crystal & system & functional & remark & quadrupole coupling C_Q of ¹⁷O [MHz] \\
\hline
amorphous In2O3 & O atom (bonded to 4 In; 3.63 Å from the defect) at interstitial H (charge -1; as a hydroxyl; nearest metals In at 2.7 Å, In at 2.9 Å, In at 2.9 Å, In at 3.0 Å and In at 3.2 Å) & LAK on r2SCAN geometries & such values missed their lab check; a learned potential made the glass; the structure isn't a minimum in HSE06; it may ionize in a larger cell; metals trap two of the electrons, and in HSE06 such forms are almost never as stable as charge +1; includes a lasting rearrangement of the glass & -2.97 \\